crystal; case; method; remark; z_max(molecules) − z_max(uncoated surface), excluding H atoms [Å]
bare rutile TiO2(110); ordered monolayer of C6H6O (R-OH → RO* + H*, R = phenyl, H* on a surface anion), 3.49 molecules per nm², 2 per cell; rev-vdW-DF2; "this kind of calculation missed its lab check; sensitive to the slab's thickness"; 4.1
clean MgO(100) surface; ordered monolayer of the carboxylic acid C11H5F17O2 (R-COOH → RCOO* + H*, R = 1H,1H,2H,2H-perfluorodecyl, H* on a surface anion), 3.25 molecules per nm², 2 per cell; rev-vdW-DF2; this kind of calculation missed its lab check; 14.6
bare monoclinic ZrO2(-111); ordered monolayer of the carboxylic acid C12H24O3 (R-COOH → RCOO* + H*, R = 11-hydroxyundecyl, H* on a surface anion), 2.25 molecules per nm², 1 per cell; rev-vdW-DF2; this kind of calculation missed its lab check; 7.5
(0001)-oriented α-Al₂O₃ with a hydroxylated surface (15.3 bridging OH sites/nm²); ordered monolayer of the aminosilane C15H35NOSi (O-H* + R-SiMe2(NMe2) → O-SiMe2R* + HNMe2, R = 11-hydroxyundecyl), 3.41 molecules per nm², 2 per cell; rev-vdW-DF2; this kind of calculation missed its lab check; 11.3
bare Au(111) substrate; ordered monolayer of the sulfonic acid C4H10O3S (R-SO3H → RSO3* + ½ H2, R = butyl), 4.58 molecules per nm², 1 per cell; rev-vdW-DF2; "this kind of calculation missed its lab check; without the herringbone reconstruction"; 7.2